bare TiN(100), reaction MoOF4 → MoOF3* + F* at a full inhibitor layer of butanethiol (bound by BuSH → C4H9S* + ½ H2; 5.6 per nm²), less one molecule per cell,, 1.78 nm² cell by r2SCAN+rVV10 (remark: not checked against measurements; from a constrained structure, not a true saddle; the inhibitors move aside, over an unknown barrier; the reference layer relaxed to a lower form; the top may be a constrained point on the way into the layer) → transition-state energy (relative to the separated reactants) -0.87 eV, shift of the transition-state energy by the inhibitor (inhibited less uninhibited surface, each at its best site) 3.19 eV
melt-quenched amorphous InGaZnO₄ (quench rate 3 K/ps), In atom (neighbours O at 2.09, 2.20, 2.25, 2.28 and 2.28 Å; nearest metal Ga at 3.07 Å; 2.06 Å from the defect) with the most spin in its sphere at an O vacancy (charge +1; the missing O was bonded to 3 In and 1 Zn; nearest metals In at 2.1 Å, Zn at 2.2 Å, In at 2.6 Å, In at 3.1 Å and In at 3.3 Å) by LAK on r2SCAN geometries (remark: not checked against measurements; a learned potential made the glass; it may ionize in a larger cell; the isotropic part lacks core polarization; this form is never the stable one in HSE06) → isotropic ¹¹⁵In hyperfine coupling 2661 MHz, principal ¹¹⁵In hyperfine value (smallest in size) 2616 MHz, principal ¹¹⁵In hyperfine value (middle in size) 2618 MHz, principal ¹¹⁵In hyperfine value (largest in size) 2749 MHz